Computed values

Formula, Case, Method, Remark, Segregation energy from a substitutional site in bulk Al3Sc (negative if bound) (most stable site) [eV]
Si on the Sc site at the coincidence interface between Al3Sc(111) and O-terminated α-quartz SiO2(0001), "solute coverage 1 atom per 0.87 nm², 3:4 coincidence cell, 30° rotation, SiO2 strained 1.7% and 1.7%", RPBE, "not checked against measurements; an idealized interface, with no sites tried inside the SiO2; the partner has distorted; a lower structure may exist; the solute relaxes over 1 Å off that site", -1.69